Calculated properties

antipolar Pbca phase of ZrO2 with 3.12% of anion sites occupied by N and 1.56% of O sites left vacant for charge compensation, coherent with the polar phase's (111) plane at 0% biaxial strain, in its own energetically preferred orientation, Zr32O61N2 simulation cell | PBEsol (remark: not checked against measurements) | theoretical band-gap energy (counting any defect levels) 3.22 eV
tetragonal (P42/nmc) phase of HfO2 doped with Y on 6.25% of cation sites, with 1.56% of the O sites vacant for charge compensation, Hf30Y2O63 SQS supercell, one configuration, matched to the polar phase's (001) plane at -3% biaxial strain, own lowest-energy orientation | r2SCAN (remark: not checked against measurements) | theoretical band-gap energy (counting any defect levels) 4.59 eV
a bilayer of GaSe-type In2SeTe (Se-In-In-Te from the bottom) on GaSe-type In2SeTe (Te-In-In-Se from the bottom) in AbbA CbbC stacking, sites lettered from the bottom, anions in capitals | optB86b-vdW (remark: not checked against measurements) | theoretical band-gap energy 0.76 eV
Be/Zr co-doped rocksalt AlN with 4.17% Be and 4.17% Zr on the cation sites, zero stress, one Al44Be2Zr2N48 special quasirandom structure (SQS) | HSE06 on r2SCAN+rVV10 geometries (remark: this method missed its lab check) | theoretical band-gap energy (counting any defect levels) 3.99 eV
zinc blende Zn0.67Mg0.33O with Ce on 4.17% of the cation sites and compensating vacancies on 4.17% of the cation sites, stress-free, one quasi-random Zn28Mg16Ce2O48 cell | r2SCAN+rVV10 (remark: the same calculation in HSE06 missed its lab check) | theoretical band-gap energy (counting any defect levels) 0.98 eV
polar Pca2₁ phase of HfO2 with 3.12 cat.% Sc and 3.12 cat.% P, zero stress, one Hf30ScPO64 special quasirandom structure (SQS) | HSE06 on r2SCAN+rVV10 geometries (remark: not checked against measurements) | theoretical band-gap energy (counting any defect levels) 5.90 eV
antipolar orthorhombic Pbca Hf0.25Zr0.75O2 with a titanium cation fraction of 6.25%, zero stress, one Zr23Hf7Ti2O64 special quasirandom structure (SQS) | r2SCAN (remark: not checked against measurements) | theoretical band-gap energy (counting any defect levels) 3.39 eV
Hf0.5Zr0.5O2 (Pca2₁), (101) film, +2% biaxial strain, Hf16Zr16O64 SQS cell, homogeneous polarization switching via Pbcm with O crossing the cation planes | HSE06 on r2SCAN+rVV10 geometries | theoretical band-gap energy (at the transition state) 5.55 eV
Lu-doped layered hexagonal GaN (33.3% of cation sites, layers held flat), Ga32Lu16N48 SQS supercell, one configuration, coherent with wurtzite (0001) at -3% biaxial strain | HSE06 on r2SCAN+rVV10 geometries (remark: this method missed its lab check) | theoretical band-gap energy (counting any defect levels) 2.28 eV
Cd-doped layered hexagonal ZnS (8.33% of cation sites, layers held flat), zero stress, one Zn44Cd4S48 special quasirandom structure (SQS) | r2SCAN (remark: the same calculation in HSE06 missed its lab check) | theoretical band-gap energy (counting any defect levels) 2.01 eV
rutile-phase TiO2 containing 1 Mg and 1 W in place of Ti atoms per 16 formula units, most stable configuration found, relaxed to zero stress, Fmm2 symmetry | HSE06 on r2SCAN+rVV10 geometries (remark: not checked against measurements) | theoretical band-gap energy 3.46 eV
Ce-substituted Pca2₁ HfO2, 12.5% of cation sites, (001) film, -2% biaxial strain, one Hf28Ce4O64 SQS, lowest-barrier unconstrained switching path found, 32 f.u. | HSE06 on r2SCAN+rVV10 geometries | theoretical band-gap energy (at the transition state) 4.02 eV
polar orthorhombic (Pca21) ZrO2 with Al on 6.25% of the cation sites and Ta on 6.25% of the cation sites, clamped to the polar phase's (001) plane at 0% biaxial strain, in its own lowest orientation, one quasi-random Zr28Al2Ta2O64 cell | HSE06 on r2SCAN+rVV10 geometries (remark: not checked against measurements) | theoretical band-gap energy (counting any defect levels) 5.28 eV
planar-constrained hexagonal h-GaN with 16.7% of the cations replaced by Zn and 16.7% by Ti, Ga32Zn8Ti8N48 SQS supercell, one configuration, coherent with wurtzite (0001) at 0% biaxial strain | LDA (remark: the same calculation in HSE06 missed its lab check) | theoretical band-gap energy (counting any defect levels) 1.13 eV
t-phase HfO2 (P42/nmc) doped with 6.25% Al (cation-site basis) and 3.12% H (anion-site basis), zero stress, one Hf30Al2O62H2 special quasirandom structure (SQS) | r2SCAN (remark: not checked against measurements; the tetragonal cell has distorted in this method) | theoretical band-gap energy (counting any defect levels) 5.05 eV
GaN (wurtzite), Ca content 8.33% and Zr content 8.33% of cation sites, (0001) film, +2% biaxial strain, one Ga40Ca4Zr4N48 SQS, lowest-barrier unconstrained switching path found, 48 f.u. | HSE06 on r2SCAN+rVV10 geometries | theoretical band-gap energy (at the transition state) 2.66 eV
strontium and tungsten co-doped ZrO2, monoclinic P21/c polymorph, 6.25% and 6.25% of cation sites respectively, zero stress, one Zr28Sr2W2O64 special quasirandom structure (SQS) | r2SCAN+rVV10 (remark: not checked against measurements) | theoretical band-gap energy (counting any defect levels) 2.93 eV
polar orthorhombic ZrO2 (Pca2₁) with C on 3.12% of anion sites, charge-compensated by vacancies on 3.12% of O sites, Zr32C2O60 cell at zero stress, coherent polarization reversal in which polar layers become spacers and vice versa | HSE06 on r2SCAN+rVV10 geometries | theoretical band-gap energy (at the transition state) 3.03 eV
Ge-substituted Pca2₁ Hf0.75Zr0.25O2, 3.12% of cation sites, σ = 0, one Hf23Zr8GeO64 SQS supercell, coherent polarization reversal with polar/spacer layer exchange | HSE06 on r2SCAN+rVV10 geometries (remark: another path to the same state is lower) | theoretical band-gap energy (at the transition state) 5.97 eV
polar orthorhombic (Pca21) ZrO2 with Ba on 3.12% of the cation sites and Ta on 6.25% of the cation sites, stress-free, one quasi-random Zr29Ta2BaO64 cell, uniform polarization reversal with oxygen crossing the cation planes, through Pbcm | HSE06 on r2SCAN+rVV10 geometries | theoretical band-gap energy (at the transition state) 4.95 eV
HfO2:Gd (Pca2₁, 6.25% cation-site substitution, 1.56% of O sites vacant for charge balance), biaxially strained (-2%) (001) film, single Hf30Gd2O63 SQS, coherent polarization reversal by exchange of the polar and nonpolar spacer layers | HSE06 on r2SCAN+rVV10 geometries (remark: 4f levels left out) | theoretical band-gap energy (at the transition state) 5.28 eV
bilayer of MoSiGeN4 (N-Ge-N-Mo-N-Si-N from the bottom) on MoSi2N4 in AbBcBbA CbBaBbC stacking, stacking order: bottom → top, anions: uppercase, in-plane lattices: strained to match | LDA (remark: not checked against measurements) | theoretical band-gap energy 1.00 eV
bilayer of WSiGeN4 (N-Si-N-W-N-Ge-N from the bottom) on WSiGeN4 (N-Ge-N-W-N-Si-N from the bottom) in AbBcBbA BcCaCcB stacking, atomic planes listed from the bottom, A/B/C for anions and a/b/c for cations | rev-vdW-DF2 (remark: not checked against measurements) | theoretical band-gap energy 1.50 eV
perovskite SrZrO3 with 2 Y for Zr and 1 O vacancy in 8 formula units, lowest arrangement found, stress-free, space group Pm | DD-PBE0 on r2SCAN+rVV10 geometries (remark: not checked against measurements) | theoretical band-gap energy 4.76 eV
GaN (wurtzite), Be content 16.7% and Zr content 16.7% of cation sites, zero stress, one Ga32Be8Zr8N48 special quasirandom structure (SQS) | PBEsol (remark: the same calculation in HSE06 missed its lab check) | theoretical band-gap energy (counting any defect levels) 2.05 eV
yttrium-doped wurtzite AlN (33.3% of cation sites), (0001) layer under equibiaxial strain of -1%, one Al32Y16N48 special quasi-random cell, domain-wall-free polarity inversion through the h-BN-like layered structure | HSE06 on r2SCAN+rVV10 geometries | theoretical band-gap energy (at the transition state) 2.98 eV
wurtzite GaN with P on 4.17% of the anion sites, stress-free, Ga48P2N46 cell | HSE06 on r2SCAN+rVV10 geometries (remark: this method missed its lab check) | theoretical band-gap energy (counting any defect levels) 2.84 eV
wurtzite AlN with Be on 25% of the cation sites and Si on 25% of the cation sites, stress-free, one quasi-random Al24Be12Si12N48 cell, uniform polarization reversal through the layered hexagonal structure | HSE06 on r2SCAN+rVV10 geometries | theoretical band-gap energy (at the transition state) 3.32 eV
zb-ZnO:Mn with Mn on 8.33% of cation sites, zero stress, one Zn44Mn4O48 special quasirandom structure (SQS) | HSE06 on r2SCAN+rVV10 geometries (remark: this method missed its lab check; a structure has almost no gap, so the k-mesh may be too coarse) | theoretical band-gap energy (counting any defect levels) 1.36 eV
polar orthorhombic (Pca21) HfO2 with Tm on 6.25% of the cation sites and compensating vacancies on 1.56% of the O sites, stress-free, one quasi-random Hf30Tm2O63 cell, uniform polarization reversal with oxygen crossing the cation planes, through Pbcm | HSE06 on r2SCAN+rVV10 geometries (remark: 4f levels left out) | theoretical band-gap energy (at the transition state) 4.74 eV
tetragonal (P42/nmc) HfO2 with Al on 3.12% of the cation sites and P on 3.12% of the cation sites, stress-free, one quasi-random Hf30AlPO64 cell | HSE06 (remark: not checked against measurements; the tetragonal cell is distorted, and is tetragonal only on average) | theoretical band-gap energy (counting any defect levels) 6.12 eV
bilayer of GaSe-type GaInTe2 (Te-In-Ga-Te from the bottom) on GaSe-type GaInTe2 (Te-Ga-In-Te from the bottom) in AbbA BaaB stacking, atomic planes listed from the bottom, A/B/C for anions and a/b/c for cations | LDA (remark: not checked against measurements) | theoretical band-gap energy 0.80 eV